As measured, NbN (hexagonal) has a formation enthalpy of -56.8 kcal/mol. With r2SCAN, we obtain for delta′-NbN (space group P63/mmc) (no spin) a formation energy of -1.32 eV per atom.
Experiment gives ThMo2O8 (phase not stated) a formation enthalpy of -2742.2 kJ/mol, or -2.5837 eV/atom (298.15 K, solution calorimetry). With r2SCAN, we obtain for ThMo2O8 (space group P4/mcc) a formation energy of -2.70 eV per atom.
Calculations on CdTmCsTe₃ (space group Cmcm, #63) with r2SCAN+rVV10 yield a formation energy of -1.28 eV per atom.
Calculations on In32GeBi30Te (space group Pmm2) with r2SCAN+rVV10 yield a formation energy of -0.02 eV per atom.
Calculations on BaLiTeF (space group P4/nmm, #129) with r2SCAN+rVV10 yield a formation energy of -2.61 eV per atom.
With r2SCAN, we obtain for Al₃Y₅Ca (space group Pnma, #62) a formation energy of -0.31 eV per atom.
Calculations on Sc₄Ni₅Mg₁₀O₂₁ (space group C2/m, #12) with HSE06 yield a formation energy of -2.67 eV per atom.
With r2SCAN, we obtain for Bi₄Rh (space group Im3̄m, #229) a formation energy of 0.18 eV per atom.